Computed values

We ran r2SCAN+rVV10 on 6-atom Pd cluster supported on α-cristobalite SiO2(101) with a single-silanol density of 4.9 nm⁻² (lowest-lying isomer found, unreacted with the support) (remark: this method missed its lab check; may include a change of the surface itself; rests on an intact structure that is metastable against reacting with the surface) and found that its binding energy relative to separate adsorbed clusters of 3 and 3 atoms (positive if bound) is 3.12 eV.

We ran GGA-PBEsol on a cluster of 6 Ta atoms on a single layer of 1T-HfS2 (lowest-lying isomer found, unreacted with the support) (remark: the same calculation in r2SCAN+rVV10 missed its lab check; a much lower form may have been missed; rests on an intact structure that is metastable against reacting with the surface) and found that its binding energy relative to separate adsorbed clusters of 3 and 3 atoms (positive if bound) is 4.25 eV.

We ran GGA-PBEsol on a 6-atom W cluster on bare TiC(100) (lowest form found, unreacted with the surface) (remark: the same calculation in r2SCAN+rVV10 missed its lab check; rests on an intact structure that is metastable against reacting with the surface) and found that its binding energy relative to separate adsorbed clusters of 3 and 3 atoms (positive if bound) is 3.84 eV.

We ran rev-vdW-DF2 on a 6-atom Ru cluster adsorbed on Si(111) whose top Si atoms each carry one CH3 (lowest-lying isomer found, unreacted with the support) (remark: the same calculation in r2SCAN+rVV10 missed its lab check; rests on an intact structure that is metastable against reacting with the surface) and found that its binding energy relative to separate adsorbed clusters of 3 and 3 atoms (positive if bound) is 6.88 eV.